{"formula": "otherwise H-covered Si(001)-2×1 with unrebonded SB steps", "case": "reaction CH3* + H* → CH4(g) (recombinative desorption) at two neighbouring atoms of a step's edge (Ge-CH3 and Ge-H), 4.73 nm² cell", "xc": "r2SCAN+rVV10", "zero-point correction to the activation barrier [eV]": -0.10}
{"formula": "(001)-(2×1) surface of Si, clean away from the reaction site", "case": "reaction PH2* → PH* + H* (decomposition of an adsorbed fragment; the group's H moves to a surface Si atom that is two bonds from its site, and its P atom bonds to a surface Si atom that is two bonds from its site) at the two atoms of one dimer (Si-PH2 and Si-H), 2.36 nm² surface cell", "xc": "r2SCAN+rVV10", "remark": "a bare dimer is flat rather than buckled in some state", "zero-point correction to the activation barrier [eV]": -0.11}
{"formula": "amorphous SiO2 with 4.1 OH per nm²", "case": "etch step (*O)Si(OH)3 + HCOOH(g) → *OH + Si(OCHO)(OH)3(g) (HCOOH breaking the last Si-O back bond; once the site has reacted with 2 H2O), at the Si that starts bonded to O at 1.61, O at 1.61, O at 1.63 and O at 1.65 Å, whose 1.63 Å bond breaks, 1.45 nm² cell", "xc": "r2SCAN+rVV10", "remark": "one patch of a glass that a learned potential made; one site of one small amorphous model; the surface is metastable, as it has a lower form", "zero-point correction to the activation barrier (from the adsorbed state) [eV]": -0.05, "zero-point correction to the transition-state energy (relative to the separated reactants) [eV]": 0.02, "zero-point correction to the adsorption energy before reaction [eV]": 0.07, "zero-point correction to the reaction energy (from the separated reactants to the separated products) [eV]": -0.04}
{"formula": "β-Si3N4(0001) with 6.0 NH2 and 6.0 NH per nm²", "case": "etch step (*N)2(*NH)SiF + FNO(g) → (*N)2SiF2 + *NH(NO) (FNO breaking the Si-N back bond (to *NH)), 1.50 nm² cell", "xc": "r2SCAN+rVV10", "zero-point correction to the activation barrier (from the adsorbed state) [eV]": 0.02, "zero-point correction to the transition-state energy (relative to the separated reactants) [eV]": 0.05, "zero-point correction to the adsorption energy before reaction [eV]": 0.03, "zero-point correction to the reaction energy (from the separated reactants to the product) [eV]": 0.09}